Calculated properties

monoclinic OsK2Br6 (P2_1/c) by r²SCAN+rVV10 -> maximum local moment m_max 1.27 μ_B, saturation magnetic polarisation J_s 0.00 T, energy change from FM to the most stable non-FM ordering -6 meV per magnetic atom
rhombohedral CrAlLi2O4 (R-3m) by r²SCAN+U -> maximum local moment m_max 2.37 μ_B, saturation magnetic polarisation J_s 0.00 T, energy change from FM to the most stable non-FM ordering -110 meV per magnetic atom
trigonal CrBiTeO6 (P312) by r2SCAN meta-GGA -> maximum local moment m_max 2.39 μ_B, saturation magnetic polarisation J_s 0.00 T, energy change from FM to the most stable non-FM ordering -8.7 meV per magnetic atom
cubic YGdCs2Cl6 (Fm-3m) by r2SCAN meta-GGA -> maximum local moment m_max 7.29 μ_B, saturation magnetic polarisation J_s 0.00 T, absolute value of the spin polarization at E_F 0.0 %, energy change from FM to the most stable non-FM ordering -26 meV per magnetic atom
tetragonal PdCu2TlO4 (I4/mmm) by r²SCAN+rVV10 -> maximum local moment m_max 0.50 μ_B, saturation magnetic polarisation J_s 0.00 T, absolute value of the spin polarization at E_F 0.0 %, energy change from FM to the most stable non-FM ordering -67 meV per magnetic atom
Nb3C14Te6 (P-6) by r²SCAN+rVV10 (remark: the magnetic order is undecided) -> maximum local moment m_max 0.70 μ_B, saturation magnetic polarisation J_s 0.09 T, absolute value of the spin polarization at E_F 73 %
ZnCr2Se4 (Fd-3m) by r2SCAN meta-GGA -> maximum local moment m_max 2.92 μ_B; vs expt.: ordered moment 3 μB (for Cr, 4.2 K)
CuP2O6 (C2/c) by DFT (PBEsol) (remark: the magnetic order is undecided) -> maximum local moment m_max 0.67 μ_B, saturation magnetic polarisation J_s 0.10 T, energy change from FM to the most stable non-FM ordering 1 meV per magnetic atom
rhombohedral OsScMg2O6 (R3) by r2SCAN meta-GGA -> maximum local moment m_max 1.37 μ_B, saturation magnetic polarisation J_s 0.00 T, energy change from FM to the most stable non-FM ordering -14 meV per magnetic atom
tetragonal Co2GdBaO5 (P4/mmm) by r2SCAN meta-GGA -> maximum local moment m_max 6.89 μ_B, saturation magnetic polarisation J_s 0.00 T, absolute value of the spin polarization at E_F 0.0 %, energy change from FM to the most stable non-FM ordering -136 meV per magnetic atom
K3NiSiO5 (C2/m) by r2SCAN meta-GGA (remark: the magnetic order is undecided) -> maximum local moment m_max 0.62 μ_B, saturation magnetic polarisation J_s 0.07 T, energy change from FM to the most stable non-FM ordering 0.0 meV per magnetic atom
monoclinic MnKHS (Cc) by r²SCAN+rVV10 -> maximum local moment m_max 3.38 μ_B, saturation magnetic polarisation J_s 0.00 T, energy change from FM to the most stable non-FM ordering -164 meV per magnetic atom
hexagonal CuMnP (P-62m) by r2SCAN meta-GGA -> maximum local moment m_max 3.97 μ_B, absolute value of the spin polarization at E_F 28 %
tetragonal Fe3Cs3O4F4 (P-4) by r²SCAN+rVV10 (remark: the magnetic order is undecided) -> maximum local moment m_max 3.54 μ_B, saturation magnetic polarisation J_s 0.20 T, energy change from FM to the most stable non-FM ordering -391 meV per magnetic atom
tetragonal Ga3Co2Mn2 (I4/mmm) by r2SCAN meta-GGA -> maximum local moment m_max 3.55 μ_B, saturation magnetic polarisation J_s 0.00 T, absolute value of the spin polarization at E_F 0.0 %, energy change from FM to the most stable non-FM ordering -6 meV per magnetic atom
monoclinic Co3SrO6 (C2/m) by r2SCAN meta-GGA (remark: the magnetic order is undecided) -> maximum local moment m_max 0.25 μ_B, saturation magnetic polarisation J_s 0.00 T, absolute value of the spin polarization at E_F 0.0 %, energy change from FM to the most stable non-FM ordering 0.0 meV per magnetic atom
monoclinic WVCa2O6 (P2_1/c) by r2SCAN meta-GGA -> maximum local moment m_max 1.80 μ_B, saturation magnetic polarisation J_s 0.00 T, energy change from FM to the most stable non-FM ordering -87 meV per magnetic atom
tetragonal MoVCoO6 (P-42_1m) by r2SCAN meta-GGA -> maximum local moment m_max 2.42 μ_B, saturation magnetic polarisation J_s 0.50 T, energy change from FM to the most stable non-FM ordering 2 meV per magnetic atom
Mg2MnWO6 (P21/c) by r²SCAN+U -> maximum local moment m_max 4.06 μ_B, saturation magnetic polarisation J_s 0.00 T, energy change from FM to the most stable non-FM ordering -4 meV per magnetic atom
tetragonal CrPdRbF6 (P4/nmm) by r²SCAN+U -> maximum local moment m_max 2.42 μ_B, saturation magnetic polarisation J_s 0.42 T, energy change from FM to the most stable non-FM ordering 10.6 meV per magnetic atom
tetragonal V4Li3N8 (P-4) by r2SCAN meta-GGA -> maximum local moment m_max 0.21 μ_B, saturation magnetic polarisation J_s 0.06 T, absolute value of the spin polarization at E_F 100 %, energy change from FM to the most stable non-FM ordering 10 meV per magnetic atom
monoclinic CrTlF3 (P2_1/c) by r²SCAN+U -> maximum local moment m_max 3.03 μ_B, saturation magnetic polarisation J_s 0.00 T, energy change from FM to the most stable non-FM ordering -5 meV per magnetic atom
tetragonal PdFe3 (P4/mbm) by r2SCAN meta-GGA -> maximum local moment m_max 3.07 μ_B, saturation magnetic polarisation J_s 2.04 T, absolute value of the spin polarization at E_F 56 %, energy change from FM to the most stable non-FM ordering 135 meV per magnetic atom
CuV4Te4 (I4/m) by DFT (PBEsol) -> maximum local moment m_max 1.05 μ_B, saturation magnetic polarisation J_s 0.00 T, absolute value of the spin polarization at E_F 0.0 %, energy change from FM to the most stable non-FM ordering -27 meV per magnetic atom
triclinic Mn2Ag4NaCl12 (P-1) by r²SCAN+U+rVV10 -> maximum local moment m_max 4.45 μ_B, saturation magnetic polarisation J_s 0.03 T, energy change from FM to the most stable non-FM ordering -5 meV per magnetic atom
LiMn2F6 (P21/c) by DFT (PBE) -> maximum local moment m_max 3.71 μ_B, saturation magnetic polarisation J_s 0.97 T, absolute value of the spin polarization at E_F 100 %, energy change from FM to the most stable non-FM ordering 2 meV per magnetic atom
orthorhombic Ni2NaF6 (Imm2) by r²SCAN+U -> maximum local moment m_max 1.46 μ_B, saturation magnetic polarisation J_s 0.33 T, absolute value of the spin polarization at E_F 100 %, energy change from FM to the most stable non-FM ordering 26 meV per magnetic atom
monoclinic MnFeO4H (P2_1) by r²SCAN+U -> maximum local moment m_max 3.90 μ_B, saturation magnetic polarisation J_s 0.00 T, energy change from FM to the most stable non-FM ordering -49.8 meV per magnetic atom
tetragonal Rh2EuH4 (I4_1/a) by r2SCAN meta-GGA -> maximum local moment m_max 6.63 μ_B, saturation magnetic polarisation J_s 1.14 T, absolute value of the spin polarization at E_F 23 %, energy change from FM to the most stable non-FM ordering 13 meV per magnetic atom
monoclinic FeCoCa2O6 (P2_1/c) by r²SCAN+U -> maximum local moment m_max 3.30 μ_B, saturation magnetic polarisation J_s 0.76 T, absolute value of the spin polarization at E_F 100 %, energy change from FM to the most stable non-FM ordering 21 meV per magnetic atom
orthorhombic Co3La2Ge5 (Ibam) by DFT (PBE) -> maximum local moment m_max 0.72 μ_B, saturation magnetic polarisation J_s 0.05 T, absolute value of the spin polarization at E_F 8 %, energy change from FM to the most stable non-FM ordering 2 meV per magnetic atom
triclinic TiFe3O6 (P1) by r²SCAN+U (remark: the magnetic order is undecided) -> maximum local moment m_max 3.88 μ_B, saturation magnetic polarisation J_s 0.00 T, energy change from FM to the most stable non-FM ordering -166 meV per magnetic atom